DFT results

ωB97M-V//ωB97X-D3(BJ) run on gas-phase dissociation RuMe3⁻ → RuMe2⁻ + CH3 (remark: not checked against measurements; a ground state's spin is unsure) finished: reaction energy for dissociation at 0 K = 2.25 eV
ωB97M-V//ωB97X-D3(BJ) run on the gas-phase dissociation AlEtCl⁻ → AlCl⁻ + C2H5 (remark: not checked against measurements) finished: reaction energy for dissociation at 0 K = 2.69 eV